Computed values

According to DFT-r2SCAN, the hydrogen-oxygen pair (H(i)–O(i)) in quartz (SiO2) (No. 154) (charge +1, atom: O with 1 H at 1.00 Å and 1 O at 1.46 Å, part of the defect) has a net Bader charge on O in the ground state of -0.61 e.
According to transition-state theory on r²SCAN+rVV10, the reaction Mo(cht)(CO)3 → Mo(cht)(CO)2* + CO* (Mo(cht)(CO)3 = tricarbonyl(cycloheptatriene)molybdenum) at a full inhibitor layer of butanethiol (bound by BuSH → C4H9S* + ½ H2; 5.6 per nm²), less one molecule per cell, on bare TiN(100) slab (1.78 nm² cell, gas at 10 Pa) (remark: not checked against measurements; from a constrained structure, not a true saddle; the reference layer relaxed to a lower form; with estimated vibrations) has a log10 of the prefactor of the reaction from the adsorbed state in s⁻¹ at 250 °C of 10.8 and a lg(k/s⁻¹) for the reaction starting from the adsorbed state, 250 °C of -28.4.